r2SCAN-D4//ωB97X-D3(BJ) run on gaseous TeH(iPr), name: hydrido(isopropyl)tellurium (remark: not checked against measurements) finished: vertical ionization energy = 8.05 eV, adiabatic IP = 7.99 eV, adiabatic EA with the anion optimized to a complex of weakly interacting fragments = 0.34 eV, VDE (fragmented anion, loosely held together) = 2.04 eV